| compound | symmetry | case | theory | remark | result |
|---|---|---|---|---|---|
| Si4 Sn1 | I4_1/amd | - | LDA | - | second-order elastic constant C33 137.5 GPa; second-order elastic constant C44 64.68 GPa; Poisson's ratio (Hill) 0.232; hardness (Vickers, empirical estimate) 8.195 GPa; polycrystalline P-wave velocity 6.658 km s⁻¹; aggregate shear-wave velocity VS 3.935 km s⁻¹ |
| HfNb3N2 | P4mm | on the lattice of HfW3N2 | r²SCAN | - | second-order elastic constant C33 483.4 GPa; second-order elastic constant C44 93.14 GPa; Poisson's ratio (Hill) 0.326; polycrystalline P-wave velocity 6.689 km s⁻¹; aggregate shear-wave velocity VS 3.400 km s⁻¹; elastic Debye temperature θD 487.9 K |
| Mo1 P2 Re1 | P6_3/mmc | - | GGA-PBEsol | - | second-order elastic constant C33 512.2 GPa; second-order elastic constant C44 201.8 GPa; Poisson's ratio (Hill) 0.276; polycrystalline P-wave velocity 6.511 km s⁻¹; aggregate shear-wave velocity VS 3.622 km s⁻¹; elastic Debye temperature θD 498.1 K |
| Ga2 Mn2 Se5 | P-3m1 | - | r2SCAN+rVV10 | not the ground state | second-order elastic constant C33 57.29 GPa; second-order elastic constant C44 14.25 GPa; largest on-site spin moment 4.523 μB; local orbital moment on the most magnetic species 0.008 μB; Poisson's ratio (Hill) 0.277 |
| V4Pt5Pd | P4/mmm | - | GGA-PBEsol | - | second-order elastic constant C33 424.6 GPa; second-order elastic constant C44 145.6 GPa; Poisson's ratio (Hill) 0.282; polycrystalline P-wave velocity 5.375 km s⁻¹; aggregate shear-wave velocity VS 2.961 km s⁻¹; elastic Debye temperature θD 408.1 K |
| SrMgAl3 | I-4m2 | - | HISS | - | second-order elastic constant C33 116.4 GPa; second-order elastic constant C44 50.49 GPa; Poisson's ratio (Hill) 0.184; polycrystalline P-wave velocity 6.267 km s⁻¹; aggregate shear-wave velocity VS 3.898 km s⁻¹; elastic Debye temperature θD 446.6 K |
| Ti2N2Se | P-3m1 | on the lattice of Ti2N2S | r²SCAN | - | second-order elastic constant C33 341.1 GPa; second-order elastic constant C44 122.3 GPa; Poisson's ratio (Hill) 0.306; polycrystalline P-wave velocity 7.806 km s⁻¹; aggregate shear-wave velocity VS 4.125 km s⁻¹; elastic Debye temperature θD 597.9 K |
| C1 Co1 La2 Li1 | P4/mmm | - | GGA-PBEsol | - | second-order elastic constant C33 258.4 GPa; second-order elastic constant C44 25.39 GPa; Poisson's ratio (Hill) 0.287; polycrystalline P-wave velocity 4.787 km s⁻¹; aggregate shear-wave velocity VS 2.617 km s⁻¹; elastic Debye temperature θD 318.2 K |
| Cd2TeCl2 | P-3m1 | - | rev-vdW-DF2 | - | second-order elastic constant C33 30.85 GPa; second-order elastic constant C44 11.90 GPa; Poisson's ratio (Hill) 0.294; polycrystalline P-wave velocity 2.976 km s⁻¹; aggregate shear-wave velocity VS 1.607 km s⁻¹; elastic Debye temperature θD 179.1 K |
| As2 Pb2 Po2 S3 | P-3m1 | - | r2SCAN+rVV10 | - | second-order elastic constant C33 53.14 GPa; second-order elastic constant C44 22.87 GPa; Poisson's ratio (Hill) 0.277 |
| Au1 Br2 Cs1 I1 | I4/mmm | - | r²SCAN | - | second-order elastic constant C33 31.47 GPa; second-order elastic constant C44 1.11 GPa; Poisson's ratio (Hill) 0.349 |
| Sr2Cu2BiSb | P-4m2 | - | GGA-PBEsol | - | second-order elastic constant C33 109.7 GPa; second-order elastic constant C44 10.01 GPa; Poisson's ratio (Hill) 0.327; polycrystalline P-wave velocity 3.340 km s⁻¹; aggregate shear-wave velocity VS 1.692 km s⁻¹; elastic Debye temperature θD 191.7 K |
| Br1 Cd1 Cl2 Cs1 | P4/mmm | - | GGA-PBEsol | - | second-order elastic constant C33 60.15 GPa; second-order elastic constant C44 11.10 GPa; Poisson's ratio (Hill) 0.304; polycrystalline P-wave velocity 3.492 km s⁻¹; aggregate shear-wave velocity VS 1.854 km s⁻¹; elastic Debye temperature θD 198.9 K |
| C2 Cd2 Ta1 Ti3 | P3m1 | lattice fixed to that of Ti3TaIn2C2 | GGA-PBEsol | - | second-order elastic constant C33 233.9 GPa; second-order elastic constant C44 57.74 GPa; Poisson's ratio (Hill) 0.257; polycrystalline P-wave velocity 5.394 km s⁻¹; aggregate shear-wave velocity VS 3.087 km s⁻¹; elastic Debye temperature θD 416.2 K |
| Hf2CSe MAX phase | - | - | r²SCAN | - | second-order elastic constant C33 335.5 GPa; second-order elastic constant C44 136.0 GPa; Poisson's ratio (Hill) 0.213; polycrystalline P-wave velocity 5.332 km s⁻¹; aggregate shear-wave velocity VS 3.219 km s⁻¹; elastic Debye temperature θD 422.4 K |
| Br4 Xe1 | I4/m | pressure: 4 GPa | r2SCAN+D3(BJ) | - | second-order elastic constant C33 53.88 GPa; second-order elastic constant C44 4.45 GPa; Poisson's ratio (Hill) 0.303 |
| O6 Sc1 Y3 | R-3 | - | r²SCAN | - | second-order elastic constant C33 207.8 GPa; second-order elastic constant C44 65.48 GPa; Poisson's ratio (Hill) 0.309; polycrystalline P-wave velocity 7.193 km s⁻¹; aggregate shear-wave velocity VS 3.780 km s⁻¹; elastic Debye temperature θD 520.4 K |
| Co1 F6 Mn1 | R-3 | - | GGA-PBEsol | - | second-order elastic constant C33 114.5 GPa; second-order elastic constant C44 58.46 GPa; largest on-site spin moment 2.705 μB; Poisson's ratio (Hill) 0.135; polycrystalline P-wave velocity 4.710 km s⁻¹; aggregate shear-wave velocity VS 3.059 km s⁻¹ |
| Al2 Bi1 Sb1 | P-4m2 | lattice fixed to that of Ga2SbBi | GGA-PBEsol | - | second-order elastic constant C33 75.37 GPa; second-order elastic constant C44 33.52 GPa; Poisson's ratio (Hill) 0.287; polycrystalline P-wave velocity 4.042 km s⁻¹; aggregate shear-wave velocity VS 2.210 km s⁻¹; elastic Debye temperature θD 235.9 K |
| As3 Ga2 In2 Sb1 | P3m1 | - | GGA-PBEsol | - | second-order elastic constant C33 119.4 GPa; second-order elastic constant C44 24.44 GPa; Poisson's ratio (Hill) 0.279; hardness (Vickers, empirical estimate) 4.421 GPa; polycrystalline P-wave velocity 4.162 km s⁻¹; aggregate shear-wave velocity VS 2.303 km s⁻¹ |
| Rb2CaMgSb2 | P-4m2 | on the lattice of Rb2CaMgBi2 | HSE | - | second-order elastic constant C33 20.96 GPa; second-order elastic constant C44 8.50 GPa; Poisson's ratio (Hill) 0.215; polycrystalline P-wave velocity 2.994 km s⁻¹; aggregate shear-wave velocity VS 1.803 km s⁻¹; elastic Debye temperature θD 174.3 K |
| Ag1 Al6 Cu2 Ni1 | P3m1 | - | GGA-PBEsol | - | second-order elastic constant C33 251.1 GPa; second-order elastic constant C44 56.14 GPa; Poisson's ratio (Hill) 0.285; polycrystalline P-wave velocity 6.209 km s⁻¹; aggregate shear-wave velocity VS 3.404 km s⁻¹; elastic Debye temperature θD 459.2 K |
| Gd3 O1 Zn1 | R-3m | - | r²SCAN | - | second-order elastic constant C33 131.9 GPa; second-order elastic constant C44 53.91 GPa; highest Gamma-point phonon wavenumber of the calculated cell 398.6 cm^-1; largest on-site spin moment 7.096 μB; Poisson's ratio (Hill) 0.254; polycrystalline P-wave velocity 4.101 km s⁻¹ |
| Ca1 O6 Te1 Zr1 | P312 | - | BEEF-vdW | - | second-order elastic constant C33 96.25 GPa; second-order elastic constant C44 34.44 GPa; Poisson's ratio (Hill) 0.289; polycrystalline P-wave velocity 5.695 km s⁻¹; aggregate shear-wave velocity VS 3.102 km s⁻¹; elastic Debye temperature θD 424.3 K |